First-principles data

When an O atom (bonded to 1 In, 1 Ga and 1 Zn at 1.84 to 2.10 Å) in a-InGaZnO4 (cooling rate 3 K/ps) (undefected host, quenched structure no. 1) is calculated with HSE06 on r2SCAN geometries (remark: such values missed their lab check; a learned potential made the glass; the sign means little, as η is near 1), the electric quadrupole coupling constant C_Q of the O-17 nucleus is -4.10 MHz.